Computed values

Task: estimate the HSE06 hybrid DFT result for Cu₂PbBaTe₄ [Imma, no. 74] (remark: doubtful: it includes the strain energy of another functional's geometry).
Answer: enthalpy of mixing ΔH_mix from the P4/nmm end members BaCuTe₂ and PbCuTe₂ -9.787 meV atom⁻¹